Simulation summary

Formula  Functional  Remark  Result
amorphous Al76Ta24 oxide  r2SCAN with HSE06's shift  a learned potential made the glass  calculated optical gap E_opt from Tauc extrapolation 5.127 eV; real part of the refractive index at 633 nm 1.822
amorphous Sc₂O₃-doped Ta₂O₅ (12 mol% Sc₂O₃)  r2SCAN+rVV10  a learned potential made the glass  Born effective charge averaged over O atoms -2.45 e; Born effective charge averaged over Sc atoms 4.15 e; Born effective charge averaged over Ta atoms 6.06 e